Simulation summary

Task: estimate the DFT (r2SCAN) result for hydrogen interstitial defect in amorphous In-Ga-Mg oxide of metal composition In:Ga:Mg = 1:1:1 (q = -1, O–H group with O–In = 2.14 Å, O–Mg = 2.24, 2.42 Å, H···O = 1.83 Å to the next O) (remark: a learned potential made the glass; this method's wavenumbers just missed their lab check).
Answer: harmonic O-H stretching frequency 3307 cm^-1, O–H bond length 0.986 Å and Q_B(H) 0.60 e

Q: What does r2SCAN with HSE06 band edges give for the C_Mg defect in ordered Mg0.25Zn0.75Se [P-43m] (ordered alloy, under the most favorable growth conditions for the defect, Δμ_C = 0 eV and Δμ_Mg = -2.91 eV relative to the elemental phases) (remark: an unsure finite-size correction; not checked against measurements)?
A: The formation energy E_f of the defect with charge -3 for a Fermi level at the top of the valence band is 11.99 eV.

Task: estimate the LC-ωPBE-D3(BJ)/SMD//B3LYP-D4 result for the conversion of Ga(OH)2(NHGaF(OH)(H2O))(H2O) into GaF(OH)(OOH)(H2O) and Ga(OH)2(NH2)(H2O) by reaction with H2O2 in water (1 M in pure H2O, no dissociation, no explicit solvent waters) (remark: checked against only a few measurements).
Answer: Δ_rG(25 °C) 14.9 kJ/mol

Task: estimate the r2SCAN on HSE06 geometries result for the Pd_Zr defect in monoclinic ZrO2 [P21/c] (charge +1, spin 1/2, about C1 symmetry, nucleus: O with 1 Pd at 1.97 Å and 3 Zr at 2.18 to 2.32 Å, 3.97 Å from the atom with the most spin) (remark: a lower, rearranged state exists; in a test radical the isotropic part was over 25% off the all-electron value).
Answer: ¹⁷O isotropic hyperfine coupling constant 2.85 MHz and A_dip(¹⁷O) (A∥ = A_iso + 2A_dip) 3.38 MHz

Task: estimate the PBEsol on HSE06 geometries result for a W_Hf-V_Hf pair in ordered Hf0.5Zr0.5O2 [Pc] (polar orthorhombic phase, Hf and Zr in alternate (001) planes, charge -3, spin 1/2, about C1 symmetry, nucleus: Zr with 7 O at 1.94 to 2.46 Å, 3.87 Å from the atom with the most spin) (remark: hardly checked against measurements for such a metal; the isotropic part lacks core polarization).
Answer: axial hyperfine parameter b of ⁹¹Zr (defined by A∥ = a + 2b) -0.73 MHz

Task: estimate the DFT (PBEsol) result for Na-Sc codoped zincblende ZnO with 8.33% and 8.33% of the cations replaced, respectively (fully relaxed Zn40Na4Sc4O48 supercell, one special quasi-random structure) (remark: not checked against measurements).
Answer: relative energy (wurtzite phase = 0) 14.0 meV per formula unit

Task: estimate the DFT (r2SCAN) result for ZrN [Fm-3m] (under uniaxial strain perpendicular to (110), in-plane lattice parameters fixed).
Answer: bond distance r_Zr–N (bond with the largest elongation, ε_tensile = 0%) 2.293 Å, bond distance r_Zr–N (bond with the largest elongation, ε_tensile = 1.2%) 2.307 Å, bond distance r_Zr–N (bond with the largest elongation, ε_tensile = 3%) 2.328 Å, bond distance r_Zr–N (bond with the largest elongation, ε_tensile = 6%) 2.363 Å, bond distance r_Zr–N (bond with the largest elongation, ε_tensile = 9%) 2.398 Å and bond distance r_Zr–N (bond with the largest elongation, ε_tensile = 12%) 2.435 Å

Q: What does DD-r2SCAN give for a Mg_In-V_In pair in bixbyite In2O3 [Ia-3] (6-fold O-coordinated In site (mean distance 2.18 Å) and 6-fold O-coordinated In site (mean distance 2.19 Å), total magnetic moment 4 μB for q = +2 and 3 μB for q = +1) (remark: the same atoms are lower as another defect; such values missed their lab check)?
A: The emission linewidth at 0 K for electron capture by the +2 charge state is 0.48 eV.

Q: What does PBEsol (partly with r2SCAN force constants) + T-matrix and Boltzmann transport give for Rh on Si's site in β-Si3N4 [P63/m] (charge +1, no free-carrier scattering, averaged over directions) (remark: the same calculation in r2SCAN missed its lab check on dopants that give free carriers; the defect's scattering is probably a little low; may not be converged in the phonon mesh; this method makes the pure crystal's conductivity far too high; a defect's relative effect may be much too large)?
A: The critical defect density n_c for a 10% loss of lattice thermal conductivity (LTC) at 300 K is 2.1e+18 cm⁻³ and the critical defect density n_c for a 50% loss of lattice thermal conductivity (LTC) at 300 K is 3.4e+19 cm⁻³.

Q: What does B3LYP-D4/C-PCM give for the intermediate in the aqueous oxidation of the Ge-Ge bond of Ge(GeH3)2(OH)-GeH3 (a cluster model of germanium) by peracetic acid with HF (3 further explicit waters, etchant at 1 mol/L, its parts already together, multistep oxidation; at this point: adduct)?
A: The Ge–Ge(leaving group) distance is 2.446 Å.

Task: estimate the rev-vdW-DF2 result for CH3F on the θ-CuAl2(101) surface terminated by Al and Cu.
Answer: change in zero-point vibrational energy (ZPVE) upon adsorption 0.02 eV, adsorbate net charge from Bader charge analysis -0.07 e, work function change upon adsorption at one adsorbate per 1.41 nm² -0.35 eV and wavenumber of the stiffest harmonic adsorbate mode 3047 cm^-1

Q: What does DFT (r2SCAN) give for an O atom (bonded to 1 In and 2 Ga; 2.99 Å from the defect) at an O vacancy holding one H (charge +1; as H on metal; the missing O was bonded to 1 In, 1 Ga and 1 Zn; nearest metals Ga at 1.8 Å, Zn at 1.9 Å, In at 2.3 Å, Ga at 3.2 Å and Ga at 3.5 Å) in a-InGaZnO (In:Ga:Zn = 3:2:1) (remark: not checked against measurements; a learned potential made the glass; without the cell's charged background, about 0.2 eV higher per unit of positive charge; with the core hole its sign may differ)?
A: The O 1s binding energy shift without final-state effects, relative to the O average in the defect-free film is 0.39 eV and the O 1s BE shift (initial state only, same atom, defective minus pristine) is 0.09 eV.

Q: What does DFT (r2SCAN) give for Co substitution for Si at the (131) TB of C54 TiSi2 (substituting on the most compressed Si site, one solute atom per 0.73 nm², with a the shortest axis and c the longest) (remark: not checked against measurements)?
A: The E_seg vs. substitutional solute in bulk TiSi2 (E_seg < 0: segregation favored) is -0.74 eV.

Task: estimate the HISS result for Cl_O in a-InGaZnO4 (on the O site with neighbors In (2.06 Å), Zn (2.16 Å), In (2.21 Å) and In (2.24 Å) in the pristine host) (remark: a learned potential made the glass; not checked against measurements; one site in one model; includes a lasting rearrangement of the glass).
Answer: Fermi level, counted upwards from the conduction band minimum, at which the ion takes two electrons and parts into a neutral O vacancy and a distant ion (charge +1) -0.07 eV

Task: estimate the DFT (r2SCAN) result for cleavage fracture on a (111) plane decorated with Sn_Au substitutional defects in Au [Fm-3m] (1 Sn per 4 primitive in-plane unit cells (planar density 3.39 × 10¹⁴ cm⁻²), electrically neutral cell, fracture plane between layers 2.38 Å apart, Sn inside the crystal before fracture) (remark: estimated from the stress that remains).
Answer: sheet-normal dilatation 0.12 Å

Task: estimate the HISS result for interstitial H near the interface of SiO2 on Ge(001) (5.6 Å into the amorphous SiO2 from interface 2, bonded to 1 O at charge +1, bonded to 1 Si at charge -1) (remark: one site in one model; shallow levels aren't counted; its depth differs with its charge).
Answer: Fermi-level-independent charge state within the band gap of Ge 1 e